Computed values

When thermal ALD of MoSi₂ by sequential MoCl₄ and then SiH₃Cl exposures on Mo/Si-terminated tetragonal-phase MoSi₂(110) (doses: 10 Pa for 2 s then 100 Pa for 10 s, with 5 s purges) is calculated with a mean-field microkinetic model on r2SCAN+rVV10//rev-vdW-DF2 (worse than guessing on published processes) (remark: this model missed its lab check; some by-products' volatility is assumed; no growth of MoSi2; that may be false, as this functional puts deposition too far uphill), the net GPC (Mo, 100 °C) is 0.00 atoms/nm², the net GPC (Si, 100 °C) is 0.00 atoms/nm², the net GPC (Mo, 200 °C) is 0.00 atoms/nm² and the net GPC (Si, 200 °C) is 0.00 atoms/nm².